AlB$_{3}$N$_{2}$As$_{2}$ (Pmm2, #25), P = 4 GPa | DFT-r2SCAN | mean electron mass 0.42 m_e
Zr$_{2}$NiZnGe$_{2}$ (Immm, #71), (010)-plane biaxial strain: -1.6% | PET-MAD-S 1.6 (machine-learned potential) | volume 16.1 Å³/atom
cesium zinc arsenide (CsZn₄As₃) (P4/mmm) | DFT-r2SCAN | energy of formation -0.41 eV/atom
BaAl$_{2}$HfO$_{6}$ (Imm2, #44) | HSE06@PBE | theoretical band gap 5.71 eV
wurtzite BeSe (P6$_{3}$mc, #186), (0001)-plane biaxial strain: +1.5% | GW (G0W0@PBE) | theoretical smallest direct gap 5.136 eV; vs observed: unstrained BeSe (zincblende, F-43m): smallest direct gap = 5.5 eV (direct gap at zone centre)
Na$_{3}$HF$_{2}$ (C2/m, #12), uniaxial [100] strain of +1.6% | rev-vdW-DF2 | mean electron mass 1.03 m_e
La$_{2}$NiMnS$_{6}$ (Fm$\bar{3}$m, #225) | DFT (LDA) (remark: doubtful: it includes the strain energy of another functional's geometry) | energy of formation -1.30 eV/atom
NaBiSeTe (P3m1, #156) | DFT-HSE06 | theoretical band gap 1.20 eV